1. sapphire (aluminium oxide), V_Al-C_Al, charge -1, spin 1/2, about C1 symmetry, nucleus: Al with 6 O at 1.89 to 1.95 Å, part of the defect, 5.84 Å from the atom with the most spin: r2SCAN on HSE06 geometries (remark: the isotropic part lacks core polarization) isotropic ²⁷Al hyperfine coupling a -0.02 MHz, axial ²⁷Al hyperfine coupling b (A∥ = a + 2b) 0.10 MHz
2. wurtzite aluminium nitride [P63mc], N_Al defect, charge +1, spin 1/2, about Cs symmetry, nucleus: Al with 4 N at 1.86 to 2.11 Å, 3.12 Å from the atom with the most spin: DD-PBE0 on HSE06 geometries (remark: the isotropic part lacks core polarization) isotropic ²⁷Al hyperfine coupling a 24.2 MHz, axial ²⁷Al hyperfine coupling b (A∥ = a + 2b) 3.20 MHz